Simulation summary

compound & symmetry & theory & result \\
\hline
KBaAsS3 & P21/c & r2SCAN+rVV10 & formation energy per atom -1.4 eV atom⁻¹ \\
La4As2O3S6 & Iba2 & r2SCAN shifted to the HSE06 gap & refractive index extrapolated to infinite wavelength 2.34; ε_inf 5.48; real part of the complex refractive index at 589 nm 2.46; long-wavelength Δn 0.047; birefringence value (Δn) at λ = 589 nm 0.055; Abbe number 15 \\
Y2NiGeO6 & P21/c & HSE & magnitude of the largest Ni magnetic moment within atomic spheres 1.71 Bohr magnetons \\
MgZr3N (magnesium zirconium nitride) & Pm-3m & r²SCAN & Drude plasma energy ħΩ_p 3.73 eV; root mean square (RMS) electron velocity on the Fermi surface 4.64 ×10⁵ m/s; ρλ 16.6 ×10⁻¹⁶ Ω m² \\
Y3Ga4Al2 & C2/m & r²SCAN & C44 63.1 GPa; C55 54.2 GPa; C66 62.2 GPa; C15 -19.8 GPa; C25 -9.0 GPa; C35 -20.7 GPa \\
RaAcAgS3 & C2/m & r2SCAN+rVV10 & electron effective mass me* along the b direction 0.27 m0; conduction-band effective mass at 5° from the normal to the (001) plane 0.28 m0; electron effective mass at 5° from the a axis 0.31 m0 \\
Cu2NiF8 (copper nickel fluoride) & P21/c & r2SCAN+U & valence band edge splitting ΔEv between spin channels 0.02 eV; opposite-spin conduction band edge above the CBM 0.23 eV \\
TlCaIO6 & P-31c & r²SCAN & formation energy per atom -1.2 eV atom⁻¹ \\